Simulation summary

| Crystal | Symmetry | System | Theory | Remark | Result |
|---|---|---|---|---|---|
| ZrO2:(La,Ta) in the polar Pca2₁ phase, on 6.25% and 6.25% of cation sites respectively | - | polar-phase (001) in-plane lattice, ε_∥ = -2%, this phase in its lowest-energy epitaxial orientation, single quasirandom Zr28La2Ta2O64 supercell | r2SCAN+rVV10 | - | volume per cation site 34.39 Å³; mean in-plane stress (positive if tensile) -1.1 GPa |
| transition state of the gas-phase oxidative addition Rh(EtCp) + HF → RhH(EtCp)F | - | singlet-state reaction | ωB97X-D3(BJ) | - | F-H distance (breaking bond) 1.18 Å; F-H Mayer bond order (breaking bond) 0.46; Rh-F distance (forming bond) 2.16 Å; Rh-F Mayer bond order (forming bond) 0.29; Rh-H distance (forming bond) 1.66 Å; Rh-H Mayer bond order (forming bond) 0.50 |
| GaP | F-43m | Ga primary knock-on atom (PKA), coordination 4 P, 144-atom box, 0 K, recoil angle ≈3° to [110] and 38° to a PKA-to-neighbor bond vector, impact parameter b = 0.2 Å for Ga 3.9 Å ahead | r2SCAN molecular dynamics | not checked against measurements | energy stored in the relaxed damage (after a recoil of 14.3 eV) 6.43 eV |
| the gas-phase ligand exchange Nb(CH3)Cl4 + Al(CH3)3 → Nb(CH3)2Cl3 + Al(CH3)2Cl | - | - | ωB97X-D3(BJ) | - | Nb-C distance (new bond in the first product) 2.13 Å; Nb-C Mayer bond order (new bond in the first product) 1.14; Hirshfeld charge on the Nb in the first product 0.77 e; Al-Cl distance (new bond in the second product) 2.11 Å; Al-Cl Mayer bond order (new bond in the second product) 1.14; Hirshfeld charge on the Al in the second product 0.58 e |
| the aqueous equilibrium [Ti(H2O)6]³⁺ + C2O4²⁻ ⇌ [Ti(C2O4)(H2O)4]⁺ + 2 H2O | - | ligand, in any protonation state: oxalate | ωB97M-V/SMD//B3LYP-D4 with 12 explicit outer waters | this method missed its lab check; the method's mean absolute error on like measurements is 2.5 log units | log10 of the binding constant at 25 °C 9.6; standard Gibbs energy of reaction at 25 °C -54.9 kJ/mol |
| 4H-SiC | - | nitrogen at an interstitial site, 4H host, orientation-averaged, 1×10²⁰ defects per cm³ in charge state -1, scattering by free electrons and holes omitted | HSE06 (partly with r2SCAN force constants) + T-matrix and Boltzmann transport | the same calculation in r2SCAN missed its lab check on dopants that give free carriers; the defect's scattering is probably a little low; from a small supercell, whose images affect the defect strongly | lattice thermal conductivity at 300 K (free paths limited by boundaries to 20 nm) 25.9 W/(m K); lattice thermal conductivity at 300 K (free paths limited by boundaries to 100 nm) 55.5 W/(m K); lattice thermal conductivity at 300 K (free paths limited by boundaries to 1000 nm) 92.8 W/(m K) |
| pristine In0.5Ga0.5As(110) | - | recoil ejection of As from the surface, kick 25° from the outward normal at a random open azimuth to the As atom, which has 2 As-In and 1 As-Ga bonds to the surface and is outermost, 1.46 nm² cell at 0 K, one trajectory after a recoil of 7.719 eV | r2SCAN molecular dynamics | - | magnetic moment within the As's atomic spheres (at 156.65 fs) 1.19 μB; magnetic moment within the As's atomic spheres (at 197.37 fs) 1.23 μB; magnetic moment within the As's atomic spheres (at 252.64 fs) 1.26 μB |
| bixbyite In2O3 | - | indium-site rhodium, In site with O coordination number 6 and average bond distance 2.18 Å, supercell moment 2 μB for charge +2, 1 μB for charge +1 | HSE06 hybrid DFT | such values missed their lab check | relaxation energy (charge +2, from the geometry of charge +1) 0.68 eV; Huang Rhys factor (charge +2, from the geometry of charge +1) 16; effective phonon energy (charge +2, along the +2/+1 configuration coordinate) 34 meV; relaxation energy (charge +1, from the geometry of charge +2) 0.84 eV; Huang Rhys factor (charge +1, from the geometry of charge +2) 20; effective phonon energy (charge +1, along the +2/+1 configuration coordinate) 36 meV |
| gaseous S(NEtMe)2 | - | name: bis(ethylmethylamido)sulfur | binary-encounter-Bethe (BEB) theory on G0W0 levels//ωB97X-D3(BJ) | not checked against measurements | electron energy at the peak of the ionization cross section 72 eV |
| bare GaN(10-10) surface | - | ordered monolayer of the phosphonic acid C12H24F3O3P (R-PO(OH)2 → RPO3H* + H*, R = 12,12,12-trifluorododecyl, H* on a surface anion), molecular coverage 2.43 nm⁻², 2 per periodic cell | optB88-vdW on rev-vdW-DF2 geometries | this kind of calculation missed its lab check; such changes were mostly too negative; protons moved, so the layer isn't quite the equation's product | change in work function on coating (the step in the vacuum level, with no band bending) 1.02 eV |
| bare TiN(100) surface | - | surface Ti atom (bonded to 5 N, and to Si of the adsorbate; level with the adsorbate-free surface's top heavy atom) beside the adsorbed product of the step SiH2I2 → SiH2I* + I*, adsorption density 0.86 nm⁻² | r2SCAN on r2SCAN+rVV10 geometries | the program warned about the relaxation's electronic state; the product may have lower forms | Bader charge of Ti (ground state) 1.81 e; Bader charge of Ti (with the core hole, counting its charge) 1.42 e |
| the reaction Ru(dmbd)(CO)3* → Ru(dmbd)(CO)2* + CO* on Ru(10-15) precovered with 5.9 NH per nm² | - | 1.69 nm² cell, dmbd: 2,3-dimethylbutadiene | harmonic transition-state theory on optB88-vdW//rev-vdW-DF2 | the same calculation in rev-vdW-DF2 missed its lab check on clean surfaces' barriers; the layer rearranges into a higher form than its reference, and a lower one may exist; an adsorbed state may be short-lived; the barrier may be far too high, as the path may not begin at the reactant's lowest pose; the search may have missed a lower arrangement of the layer; the barrier may be far too high, as the top wasn't joined to the reactant; no saddle, as the path falls straight to the products; may be too fast, as any rise to the separated fragments isn't counted | log10 of the forward rate constant in s⁻¹ (200 °C) 7.6; log10 of the forward rate constant in s⁻¹ (300 °C) 8.6; log10 of the forward rate constant in s⁻¹ (400 °C) 9.4 |
| monoclinic (P21/c) HfO2 with Ca on 3.12% of the cation sites and Mo on 3.12% of the cation sites | - | stress-free, one quasi-random Hf30CaMoO64 cell | r2SCAN+rVV10 | - | monoclinic angle 99.2 degrees; volume per cation site 34.26 Å³ |
| migration of the N atom from a deeper site toward the Si-terminated (011) surface of IrSi | - | lattice parameters b < a < c, adsorbed N at 5.1 atoms/nm² (4 per cell), the weakest-bound one taken from its lowest-energy site up to 2.15 Å deep to its lowest-energy surface site, others left on the surface | rev-vdW-DF2 + harmonic transition-state theory | not checked against measurements; the layer reconstructs the surface, and other reconstructions may be lower; a whole plane shifted sideways, so it may depend on the slab's size; metastable, as a structure with another adatom moved lies lower; the saddle leads to a state with another adatom moved | log10 of the rate constant in s⁻¹ (200 °C) -1.0; log10 of the rate constant in s⁻¹ (300 °C) 1.5; log10 of the rate constant in s⁻¹ (400 °C) 3.2 |
| HfS2 (P-3m1) with 1.04% N substitution for S (3.1×10²⁰ cm⁻³) | - | layered crystal in bulk form, neutral dopant superlattice, r2SCAN+rVV10 cell parameters of the undoped host, SOC excluded | LAK on r2SCAN+rVV10 geometries | not checked against measurements | shift of the valence band edge on doping (aligned at the host's cores) 0.013 eV; spectral weight kept by the valence band edge 97 %; share of the valence band edge on N 0.2 %; shift of the conduction band edge on doping (aligned at the host's cores) 0.030 eV; spectral weight kept by the conduction band edge 95 %; share of the conduction band edge on N 0.0 % |
| gas-phase abstraction reaction between Ir(Me-amd)(CO)2 and CH3 producing Ir(CH3NC(CH2)NCH3)(CO)2 plus CH4 | - | Me-amd: N,N'-dimethylacetamidinate | ωB97M-V//ωB97X-D3(BJ) | - | Eckart tunneling factor at the highest transition state (100 °C) 8.7; Eckart tunneling factor at the highest transition state (200 °C) 3.5; Eckart tunneling factor at the highest transition state (300 °C) 2.3; Eckart tunneling factor at the highest transition state (400 °C) 1.8 |
| TaSi2 | P6_222 | isolated 1.13 nm thick (10-11) slab, 29-layer slab, Si-terminated on both sides, outermost Si–Si interlayer spacing 0.67 Å before relaxation, transport along [1-210] at 300 K, projected onto atomic spheres | r2SCAN meta-GGA | - | share of the ballistic conductance (layer 19 from the top, Si) 1.1 %; share of the ballistic conductance (layer 20 from the top, Si) 0.8 %; share of the ballistic conductance (layer 21 from the top, Si) 1.1 %; share of the ballistic conductance (layer 22 from the top, Si) 1.3 %; share of the ballistic conductance (layer 23 from the top, Ta) 8.5 %; share of the ballistic conductance (layer 24 from the top, Ta) 7.0 % |
| amorphous gallium-zinc oxide (1:2 Ga:Zn) | - | H atom (neighbours Ga at 1.68 Å (which has 3 O), Zn at 1.94 Å (3 O); nearest O at 2.84 and 2.88 Å) at an O vacancy holding one H (charge +1; as H on metal; the missing O was bonded to 1 Ga and 2 Zn; nearest metals Ga at 1.8 Å, Zn at 1.9 Å, Zn at 2.4 Å, Zn at 3.3 Å and Zn at 3.4 Å) | LAK on r2SCAN geometries | such values missed their lab check, which had only other elements; a learned potential made the glass | quadrupole coupling C_Q of ²H 0.071 MHz; field-gradient asymmetry η 0.04 |
| the reactant complex of the gas-phase oxygen transfer IrCl3 + N2O → IrOCl3 + N2 | - | triplet | ωB97M-V//ωB97X-D3(BJ) | not checked against measurements; strong spin-orbit coupling is left out | enthalpy at 298 K relative to the separated reactants -45.6 kJ/mol |
| Ru(Me-amd)2(CO)2 adsorbed on Al-terminated RuAl(100) precovered with 13.6 H per nm² | - | 1.61 nm² cell, Me-amd: N,N'-dimethylacetamidinate | optB88-vdW//rev-vdW-DF2 | the same calculation in rev-vdW-DF2 missed its lab check on clean surfaces | adsorption energy (negative if bound) -3.80 eV; change in adsorption energy from the clean surface (positive if weaker) -1.37 eV |
| wurtzite AlN | P63mc | Y on Al's site, charge +1, spin 1/2, about Cs symmetry, nucleus: Y with 5 N at 2.14 to 2.84 Å, part of the defect, 2.21 Å from the atom with the most spin | HSE06 hybrid DFT | the isotropic part lacks core polarization | isotropic ⁸⁹Y hyperfine coupling a -13.0 MHz; axial ⁸⁹Y hyperfine coupling b (A∥ = a + 2b) -14.1 MHz |
| (0001) surface of β-Si3N4 bearing 6.0 NH2 and 6.0 NH per square nanometer | - | gain peak (mostly the scissor of NH2 bonded to Si; the lower in wavenumber of 2 such) in the infrared difference spectrum (after less before, reacting groups only, field normal to the surface, 20 cm-1 line width) of the step N-H* + HfBr4 → N-HfBr3* + HBr, lateral cell size 1.5 nm² | r2SCAN+rVV10 | not checked against measurements; the product may have lower forms | infrared intensity gained (per cell, as that of one line of the same height) 36 km/mol |
| monoclinic HfO2 | - | silicon-carbon pair (Si_Hf–C_O), charge -1, spin 1/2, on the O site with 4 Hf at a mean 2.20 Å, about C1 symmetry, nucleus: Hf with 6 O at 2.03 to 2.26 Å and 1 C at 2.38 Å, 2.38 Å from the atom with the most spin | r2SCAN on HSE06 geometries | this charge is never the stable one | net spin on the atom (in its Voronoi cell) 0.057 electrons |
| 3R-MoS2 | - | molybdenum-site copper | DD-RSH-CAM | this method missed its lab check | lowest stable charge -2 e |
| an adlayer of atomic F on Al/Cu-terminated θ-CuAl2(101) | - | 1.41 nm² cell | rev-vdW-DF2 | not checked against measurements; the surface itself rearranges | mean formation energy per adsorbate (6.4 per nm², against F2(g)) -4.25 eV |
| monoclinic As2Se3 | P2_1/c | arsenic-site vanadium, occupying 4e with 3 Se neighbours at an average 2.42 Å | r2SCAN+rVV10 with HSE06 band edges | a further charge may be stable; this method missed its lab check | highest stable charge 1 e; lowest stable charge -1 e |
| Al(CH3)2 adsorbed on Al-terminated γ-TiAl(110) precovered with 4.4 N(CH3)2 per nm² | - | simulation cell of 1.37 nm² in the surface plane | rev-vdW-DF2 | the layer rearranges into a higher form than its reference, and a lower one may exist | shortest bond from adsorbate Al to surface Al 2.73 Å; shortest bond from adsorbate Al to surface Ti 3.01 Å; longest Al-C bond length within the adsorbate 2.05 Å; longest C-H bond length within the adsorbate 1.11 Å |
| ordered Mg0.125Zn0.875Se | F-43m | zinc-site zirconium, ordered-alloy cell, site 4b, Se coordination number 4, mean interatomic distance to these Se atoms 2.47 Å | r2SCAN with HSE06 band edges | - | zero phonon line (hole capture at charge +1) 1.43 eV; relaxation energy (hole capture at charge +1) 0.36 eV; mean phonon energy (hole capture at charge +1) 25 meV; lower bound on the Huang Rhys factor (hole capture at charge +1) 14.8; classical barrier to nonradiative capture (hole capture at charge +1) 0.79 eV; emission width at 300 K (hole capture at charge +1) 0.33 eV |
| the reaction Co(Me-amd)2* → Co(CH3NC(CH2)NCH3)(Me-amd)* + H* on Si-terminated CoSi2(111) precovered with 16.1 Si per nm² | - | 1.49 nm² cell, Me-amd: N,N'-dimethylacetamidinate | harmonic transition-state theory on RPBE//rev-vdW-DF2 | may be too fast, as any rise to the separated fragments isn't counted | log10 of the forward rate constant in s⁻¹ (200 °C) -3.1; log10 of the forward rate constant in s⁻¹ (300 °C) -0.5; log10 of the forward rate constant in s⁻¹ (400 °C) 1.4; log10 of the reaction probability per collision from the gas (300 °C) -10.9 |
| product complex of the gas-phase ligand exchange Ti(N(CH3)2)3Cp + AlCl3 → Ti(N(CH3)2)3Cl + AlCpCl2 | - | S = 0 | ωB97X-D3(BJ) | - | Ti-C distance (bond that the reaction breaks) 3.80 Å; Ti-C Mayer bond order (bond that the reaction breaks) 0.06; Al-Cl distance (bond that the reaction breaks) 2.19 Å; Al-Cl Mayer bond order (bond that the reaction breaks) 0.77; Ti-Cl distance (bond that the reaction forms) 2.58 Å; Ti-Cl Mayer bond order (bond that the reaction forms) 0.46 |
| amorphous Ga2O3 | - | reaction Ga-O + HF → Ga-F + H-O of one molecule with one Ga-O bond, at one 1.79 Å bond picked for a low transition state, with the attacked Ga bonded to 4 O, and the leaving O to 2 Ga at an angle of 103° to the bond, before the molecule comes | r2SCAN+rVV10 | a learned potential made the glass | Bader charge of the attacked Ga 1.90 e; Bader charge of the leaving O -1.23 e |
| amorphous gallium-zinc oxide (1:1 Ga:Zn) | - | O atom (bonded to 1 Ga and 2 Zn; to 1 Ga and 3 Zn without the defect; 2.77 Å from the defect) at an O vacancy holding one H (charge +1; as H on metal; the missing O was bonded to 1 Ga and 3 Zn; nearest metals Zn at 1.7 Å, Zn at 2.0 Å, Ga at 2.1 Å, Zn at 2.9 Å and Ga at 3.4 Å) | LAK on r2SCAN geometries | such values missed their lab check; a learned potential made the glass | quadrupole coupling C_Q of ¹⁷O 2.85 MHz |